Simulation summary

r²SCAN with a full core hole gives an O atom (neighbours Zn at 1.94 Å (which has 4 O), In at 2.02 Å (6 O), In at 2.08 Å (6 O)) in amorphous In-Zn oxide (In:Zn = 5:1) (defect-free, quenched sample 3, 1 eV broadening, energy scale calibrated to ZnO's measured peak) (remark: not checked against measurements; a learned potential made the glass) an O K-edge absorption intensity at the top of peak 1 of 3 (as a cross section) of 0.81 Mb, a σ_abs at O K-edge peak 2 of 3 of 0.73 Mb and an oxygen K-edge X-ray absorption cross section at peak 3 of 3 of 0.39 Mb.
r²SCAN with half a core hole gives an O atom (neighbours Zn at 1.92 Å (which has 4 O), Zn at 1.96 Å (4 O), Zn at 1.96 Å (4 O), Zn at 2.00 Å (4 O)) in amorphous gallium zinc oxide with an atomic Ga:Zn ratio of 1:5 (defect-free, melt-quenched sample 7, broadened by 1 eV, energy scale aligned to the experimental peak of ZnO) (remark: not checked against measurements; a learned potential made the glass) an O K-edge absorption intensity at the top of peak 1 of 4 (as a cross section) of 0.85 Mb, a σ_abs at O K-edge peak 2 of 4 of 1.29 Mb, an oxygen K-edge X-ray absorption cross section at peak 3 of 4 of 0.60 Mb and an O K-edge absorption cross section at the 4th of 4 peaks of 0.55 Mb.
r²SCAN with half a core hole gives an O atom (neighbours Ga at 1.84 Å (which has 4 O), Zn at 2.07 Å (5 O), In at 2.14 Å (5 O)) in amorphous In-Ga-Zn oxide (In:Ga:Zn = 10:1:1) (defect-free, quenched sample 5, 1 eV broadening, energy scale calibrated to ZnO's measured peak) (remark: not checked against measurements; a learned potential made the glass) an O K-edge absorption intensity at the top of peak 1 of 3 (as a cross section) of 1.32 Mb, a σ_abs at O K-edge peak 2 of 3 of 1.01 Mb and an oxygen K-edge X-ray absorption cross section at peak 3 of 3 of 0.57 Mb.
LAK with a full core hole on r²SCAN geometries gives an O atom (neighbours Ga at 1.85 Å (which has 5 O), Zn at 1.93 Å (4 O), Ga at 1.96 Å (5 O)) in amorphous In-Ga-Zn oxide (In:Ga:Zn = 1:3:6) (defect-free, quenched sample 5, 1 eV broadening, energy scale calibrated to ZnO's measured peak) (remark: not checked against measurements; a learned potential made the glass) an O K-edge absorption intensity at the top of peak 1 of 4 (as a cross section) of 0.78 Mb, a σ_abs at O K-edge peak 2 of 4 of 0.81 Mb, an oxygen K-edge X-ray absorption cross section at peak 3 of 4 of 0.82 Mb and an O K-edge absorption cross section at the 4th of 4 peaks of 0.36 Mb.
r²SCAN with half a core hole gives an O atom (neighbours Ga at 1.85 Å (which has 5 O), Zn at 1.97 Å (4 O), In at 2.20 Å (6 O), In at 2.58 Å (6 O)) in amorphous InGaZnO_x (In/Ga/Zn molar ratio 2/1/2) (defect-free, melt-quenched sample 6, broadened by 1 eV, energy scale aligned to the experimental peak of ZnO) (remark: not checked against measurements; a learned potential made the glass) an O K-edge absorption intensity at the top of peak 1 of 3 (as a cross section) of 1.03 Mb, a σ_abs at O K-edge peak 2 of 3 of 0.88 Mb and an oxygen K-edge X-ray absorption cross section at peak 3 of 3 of 0.62 Mb.
LAK with a full core hole on r²SCAN geometries predicts that an O atom (neighbours Ga at 1.85 Å (which has 4 O), Zn at 2.11 Å (5 O), In at 2.13 Å (6 O), In at 2.24 Å (6 O)) in amorphous InGaZnO_x (In/Ga/Zn molar ratio 2/3/1) (defect-free, melt-quenched sample 3, broadened by 1 eV, energy scale aligned to the experimental peak of ZnO) (remark: not checked against measurements; a learned potential made the glass) has an O K-edge absorption intensity at the top of peak 1 of 2 (as a cross section) of 1.09 Mb and a σ_abs at O K-edge peak 2 of 2 of 0.78 Mb.
r²SCAN with a full core hole gives an O atom (neighbours Ga at 1.82 Å (which has 4 O), Ga at 1.96 Å (4 O), Zn at 2.07 Å (6 O)) in amorphous gallium zinc oxide with an atomic Ga:Zn ratio of 5:1 (defect-free, melt-quenched sample 6, broadened by 1 eV, energy scale aligned to the experimental peak of ZnO) (remark: not checked against measurements; a learned potential made the glass) an O K-edge absorption intensity at the top of peak 1 of 2 (as a cross section) of 1.09 Mb and a σ_abs at O K-edge peak 2 of 2 of 0.52 Mb.
r²SCAN with a full core hole predicts that an O atom (neighbours Ga at 1.82 Å (which has 4 O), Ga at 1.84 Å (5 O), Ga at 2.08 Å (5 O)) in amorphous In-Ga-Zn oxide (In:Ga:Zn = 1:2:1) (defect-free, quenched sample 6, 1 eV broadening, energy scale calibrated to ZnO's measured peak) (remark: not checked against measurements; a learned potential made the glass) has an O K-edge absorption intensity at the top of peak 1 of 3 (as a cross section) of 0.90 Mb, a σ_abs at O K-edge peak 2 of 3 of 1.19 Mb and an oxygen K-edge X-ray absorption cross section at peak 3 of 3 of 0.42 Mb.
r²SCAN with half a core hole predicts that an O atom (neighbours Ga at 1.83 Å (which has 4 O), Ga at 1.93 Å (4 O), Ga at 2.11 Å (5 O); 1.51 Å from the defect) at an O vacancy (charge +2; the missing O was bonded to 3 Ga; nearest metals Ga at 1.9 Å, Ga at 1.9 Å, Ga at 2.1 Å, Ga at 3.2 Å and Zn at 3.5 Å) in amorphous Ga-Zn oxide (Ga:Zn = 2:1) (1 eV broadening, energy scale calibrated to ZnO's measured peak) (remark: not checked against measurements; a learned potential made the glass; includes a lasting rearrangement of the glass) has an O K-edge absorption intensity at the top of peak 1 of 2 (as a cross section) of 1.62 Mb and a σ_abs at O K-edge peak 2 of 2 of 0.86 Mb.
LAK with a full core hole on r²SCAN geometries gives an O atom (neighbours Ga at 1.84 Å (which has 4 O), In at 2.11 Å (5 O), In at 2.22 Å (5 O)) in amorphous In-Ga-Zn oxide (In:Ga:Zn = 2:2:1) (defect-free, quenched sample 6, 1 eV broadening, energy scale calibrated to ZnO's measured peak) (remark: not checked against measurements; a learned potential made the glass) an O K-edge absorption intensity at the top of peak 1 of 3 (as a cross section) of 1.12 Mb, a σ_abs at O K-edge peak 2 of 3 of 0.87 Mb and an oxygen K-edge X-ray absorption cross section at peak 3 of 3 of 0.39 Mb.
LAK with a full core hole on r²SCAN geometries predicts that an O atom (neighbours In at 2.10 Å (which has 5 O), In at 2.14 Å (5 O), In at 2.18 Å (5 O); 2.86 Å from the defect) at an O vacancy (charge +2; the missing O was bonded to 4 In; nearest metals In at 2.2 Å, In at 2.4 Å, In at 2.7 Å, In at 2.7 Å and In at 3.3 Å) in amorphous In-Ga oxide (In:Ga = 3:1) (1 eV broadening, energy scale calibrated to ZnO's measured peak) (remark: not checked against measurements; a learned potential made the glass; includes a lasting rearrangement of the glass) has an O K-edge absorption intensity at the top of peak 1 of 3 (as a cross section) of 0.85 Mb, a σ_abs at O K-edge peak 2 of 3 of 0.69 Mb and an oxygen K-edge X-ray absorption cross section at peak 3 of 3 of 0.78 Mb.
r²SCAN with half a core hole gives an O atom (neighbours Ga at 1.81 Å (which has 4 O), Ga at 1.82 Å (4 O), Zn at 2.01 Å (5 O)) in a-InGaZnO4 model prepared by cooling at 3 K/ps (defect-free, melt-quenched sample 6, broadened by 1 eV, energy scale aligned to the experimental peak of ZnO) (remark: not checked against measurements; a learned potential made the glass) an O K-edge absorption intensity at the top of peak 1 of 2 (as a cross section) of 1.22 Mb and a σ_abs at O K-edge peak 2 of 2 of 0.64 Mb.
LAK with a full core hole on r²SCAN geometries gives an O atom (neighbours Ga at 1.80 Å (which has 4 O), Ga at 1.86 Å (4 O), Zn at 2.05 Å (5 O); 3.01 Å from the defect) at an O vacancy (charge 0; the missing O was bonded to 1 In and 2 Ga; nearest metals Ga at 1.8 Å, In at 1.8 Å, Ga at 2.8 Å, Ga at 3.3 Å and Zn at 3.3 Å) in amorphous InGaZnO_x (In/Ga/Zn molar ratio 1/3/2) (1 eV line broadening, absolute energy scale set by the measured peak of ZnO) (remark: not checked against measurements; a learned potential made the glass) an O K-edge absorption intensity at the top of peak 1 of 4 (as a cross section) of 0.86 Mb, a σ_abs at O K-edge peak 2 of 4 of 0.65 Mb, an oxygen K-edge X-ray absorption cross section at peak 3 of 4 of 0.79 Mb and an O K-edge absorption cross section at the 4th of 4 peaks of 0.46 Mb.
r²SCAN with a full core hole gives an O atom (neighbours In at 2.00 Å (which has 5 O), In at 2.09 Å (5 O), In at 2.13 Å (6 O)) in amorphous In-Ga oxide (In:Ga = 2:1) (defect-free, quenched sample 7, 1 eV broadening, energy scale calibrated to ZnO's measured peak) (remark: not checked against measurements; a learned potential made the glass) an O K-edge absorption intensity at the top of peak 1 of 2 (as a cross section) of 0.95 Mb and a σ_abs at O K-edge peak 2 of 2 of 0.75 Mb.
r²SCAN with half a core hole predicts that the mean spectrum of 8 random O atoms in amorphous In-Ga-Zn oxide (In:Ga:Zn = 1:1:2) (defect-free, quenched sample 7, 1 eV broadening, energy scale calibrated to ZnO's measured peak) (remark: not checked against measurements; a learned potential made the glass) has an O K-edge absorption intensity at the top of peak 1 of 2 (as a cross section) of 0.99 Mb and a σ_abs at O K-edge peak 2 of 2 of 1.03 Mb.
r²SCAN with half a core hole gives an O atom (neighbours In at 2.14 Å (which has 5 O), In at 2.19 Å (5 O), In at 2.24 Å (6 O), In at 2.28 Å (6 O)) in amorphous indium zinc oxide with an atomic In:Zn ratio of 2:1 (defect-free, melt-quenched sample 1, broadened by 1 eV, energy scale aligned to the experimental peak of ZnO) (remark: not checked against measurements; a learned potential made the glass) an O K-edge absorption intensity at the top of peak 1 of 3 (as a cross section) of 1.18 Mb, a σ_abs at O K-edge peak 2 of 3 of 1.11 Mb and an oxygen K-edge X-ray absorption cross section at peak 3 of 3 of 0.50 Mb.
r²SCAN with a full core hole gives an O atom (neighbours Zn at 1.96 Å (which has 4 O), Zn at 2.01 Å (4 O), In at 2.12 Å (5 O), Zn at 2.28 Å (4 O)) in amorphous indium zinc oxide with an atomic In:Zn ratio of 1:2 (defect-free, melt-quenched sample 6, broadened by 1 eV, energy scale aligned to the experimental peak of ZnO) (remark: not checked against measurements; a learned potential made the glass) an O K-edge absorption intensity at the top of peak 1 of 2 (as a cross section) of 1.06 Mb and a σ_abs at O K-edge peak 2 of 2 of 1.08 Mb.
r²SCAN with half a core hole predicts that an O atom (neighbours Ga at 1.99 Å (which has 5 O), Ga at 2.02 Å (5 O), Zn at 2.12 Å (4 O), In at 2.25 Å (6 O)) in amorphous InGaZnO_x (In/Ga/Zn molar ratio 3/1/2) (defect-free, melt-quenched sample 7, broadened by 1 eV, energy scale aligned to the experimental peak of ZnO) (remark: not checked against measurements; a learned potential made the glass) has an O K-edge absorption intensity at the top of peak 1 of 4 (as a cross section) of 1.08 Mb, a σ_abs at O K-edge peak 2 of 4 of 1.05 Mb, an oxygen K-edge X-ray absorption cross section at peak 3 of 4 of 0.88 Mb and an O K-edge absorption cross section at the 4th of 4 peaks of 0.56 Mb.
r²SCAN with a full core hole predicts that an O atom (neighbours Ga at 1.93 Å (which has 3 O), Zn at 2.06 Å (5 O), In at 2.11 Å (6 O), In at 2.30 Å (6 O); 3.07 Å from the defect) at an O vacancy (charge 0; the missing O was bonded to 1 In, 1 Ga and 1 Zn; nearest metals Ga at 1.7 Å, Zn at 1.9 Å, In at 2.4 Å, Zn at 3.0 Å and Zn at 3.5 Å) in amorphous InGaZnO_x (In/Ga/Zn molar ratio 4/2/3) (1 eV line broadening, absolute energy scale set by the measured peak of ZnO) (remark: not checked against measurements; a learned potential made the glass) has an O K-edge absorption intensity at the top of peak 1 of 2 (as a cross section) of 1.03 Mb and a σ_abs at O K-edge peak 2 of 2 of 0.92 Mb.
r²SCAN with half a core hole predicts that an O atom (neighbours Ga at 1.89 Å (which has 5 O), Ga at 1.89 Å (4 O), In at 2.10 Å (5 O)) in amorphous In-Ga oxide (In:Ga = 1:1) (defect-free, quenched sample 6, 1 eV broadening, energy scale calibrated to ZnO's measured peak) (remark: not checked against measurements; a learned potential made the glass) has an O K-edge absorption intensity at the top of peak 1 of 2 (as a cross section) of 1.05 Mb and a σ_abs at O K-edge peak 2 of 2 of 1.15 Mb.
LAK with a full core hole on r²SCAN geometries predicts that an O atom (neighbours Zn at 1.89 Å (which has 4 O), In at 2.03 Å (5 O), In at 2.12 Å (5 O)) in amorphous InGaZnO_x (In/Ga/Zn molar ratio 3/1/1) (defect-free, melt-quenched sample 5, broadened by 1 eV, energy scale aligned to the experimental peak of ZnO) (remark: not checked against measurements; a learned potential made the glass) has an O K-edge absorption intensity at the top of peak 1 of 3 (as a cross section) of 0.86 Mb, a σ_abs at O K-edge peak 2 of 3 of 0.80 Mb and an oxygen K-edge X-ray absorption cross section at peak 3 of 3 of 0.56 Mb.
LAK with a full core hole on r²SCAN geometries gives an O atom (neighbours Zn at 1.95 Å (which has 4 O), Zn at 2.03 Å (5 O), Zn at 2.11 Å (4 O), In at 2.19 Å (5 O); 1.75 Å from the defect) at an O vacancy (charge +2; the missing O was bonded to 1 In and 2 Zn; nearest metals Zn at 2.2 Å, In at 2.2 Å, Zn at 2.2 Å, Zn at 2.5 Å and Zn at 2.8 Å) in amorphous indium zinc oxide with an atomic In:Zn ratio of 1:3 (1 eV line broadening, absolute energy scale set by the measured peak of ZnO) (remark: not checked against measurements; a learned potential made the glass) an O K-edge absorption intensity at the top of peak 1 of 4 (as a cross section) of 0.99 Mb, a σ_abs at O K-edge peak 2 of 4 of 0.79 Mb, an oxygen K-edge X-ray absorption cross section at peak 3 of 4 of 0.76 Mb and an O K-edge absorption cross section at the 4th of 4 peaks of 0.53 Mb.
LAK with a full core hole on r²SCAN geometries predicts that an O atom (neighbours Zn at 1.95 Å (which has 4 O), Zn at 1.98 Å (4 O), In at 2.13 Å (5 O), Zn at 2.21 Å (4 O); 2.35 Å from the defect) at an O vacancy (charge +2; the missing O was bonded to 2 In and 2 Zn; nearest metals In at 2.2 Å, Zn at 2.5 Å, Zn at 2.5 Å, Zn at 2.9 Å and Zn at 3.2 Å) in amorphous InGaZnO_x (In/Ga/Zn molar ratio 5/1/6) (1 eV line broadening, absolute energy scale set by the measured peak of ZnO) (remark: not checked against measurements; a learned potential made the glass; includes a lasting rearrangement of the glass) has an O K-edge absorption intensity at the top of peak 1 of 2 (as a cross section) of 1.37 Mb and a σ_abs at O K-edge peak 2 of 2 of 0.48 Mb.
r²SCAN with half a core hole gives an O atom (neighbours Ga at 1.90 Å (which has 5 O), Zn at 1.99 Å (5 O), In at 2.10 Å (6 O); 2.47 Å from the defect) at an O vacancy (charge 0; the missing O was bonded to 1 In and 2 Ga; nearest metals Ga at 1.5 Å, Ga at 1.7 Å, In at 2.7 Å, Ga at 3.3 Å and Zn at 3.6 Å) in amorphous In-Ga-Zn oxide (In:Ga:Zn = 3:2:1) (1 eV broadening, energy scale calibrated to ZnO's measured peak) (remark: not checked against measurements; a learned potential made the glass) an O K-edge absorption intensity at the top of peak 1 of 3 (as a cross section) of 1.23 Mb, a σ_abs at O K-edge peak 2 of 3 of 0.82 Mb and an oxygen K-edge X-ray absorption cross section at peak 3 of 3 of 0.92 Mb.